tetragonal bismuth oxide Bi2O3 in #137 by GGA-PBE => net moment 0.00 μB/atom
cubic intermetallic LuPt in #221 by GGA-PBE => net moment 0.00 μB/atom
monoclinic Li3(CN2)(N3) in #8 by r²SCAN => net moment 0.00 μB/atom
Heusler Cu2ZrAl in #225 by r²SCAN => net moment 0.00 μB/atom
monoclinic hafnium zirconium oxide HfZr2O6 in #12 by r2SCANh => net moment 0.00 μB/atom
monoclinic sodium manganese chloride Na2Mn5Cl12 in #12 by r2SCAN+U+rVV10 (remark: the magnetic order is undecided) => net moment 0.00 μB/atom
tetragonal cesium ruthenium fluoride CsRuF3 in #123 by r²SCAN => net moment 0.00 μB/atom
cubic manganese lead nitride Mn3PbN in #221 by r²SCAN => net moment 0.75 μB/atom
tetragonal intermetallic YbCoIn5 in #123 by r²SCAN => net moment 0.00 μB/atom
triclinic lithium vanadium oxide Li2V5O7 in #2 by r²SCAN => net moment 0.00 μB/atom
tetragonal europium iron oxide EuFeO2 in #123 by r²SCAN => net moment 0.82 μB/atom
kyawthuite (BiSbO4) in #15 by r²SCAN => net moment 0.00 μB/atom
monoclinic PtIBr in #7 by r2SCAN+D4 => net moment 0.00 μB/atom
orthorhombic nickel phosphide NiP2 in #58 by r²SCAN => net moment 0.00 μB/atom
hexagonal manganese phosphide MnP in #187 by r²SCAN => net moment 0.00 μB/atom; vs lab value: MnP (Pnma): saturation moment per atom = 0.65 μB (single crystal, 0 K)
tetragonal europium copper fluoride EuCuF4 in #140 by r²SCAN => net moment 1.00 μB/atom
zircon-type NpSiO4 by GGA-PBE => net moment 0.50 μB/atom
Tl4AuBr3 in I-43m by r2SCAN+rVV10 => net moment 0.00 μB/atom
monoclinic magnesium cobalt oxide MgCoO2 in #15 by r2SCAN+U => net moment 0.00 μB/atom
monoclinic hafnium zirconium tin antimonide HfZr4SnSb3 in #12 by r²SCAN => net moment 0.00 μB/atom
cubic intermetallic NiAuZn2 in #225 by r²SCAN => net moment 0.00 μB/atom
GeH3Br in P21/c by r2SCAN+D4 => net moment 0.00 μB/atom
monoclinic HoTiO3Cl in #12 by r2SCAN+rVV10 (remark: 4f moments left out) => net moment 0.00 μB/atom
Cs3CuAg2P2 in C2/m by r²SCAN => net moment 0.00 μB/atom